{"compound": "thortveitite (Sc2Si2O7)", "system": "(001) biaxial strain, ε = +3%", "method": "DFT-PBEsol", "computed VBM–CBM gap [eV]": 4.07}
{"compound": "rhombohedral As5 Br4 Cl1 Sr10", "space_group": "R-3m", "method": "DFT-PBE", "electron band mass [m0]": 0.22}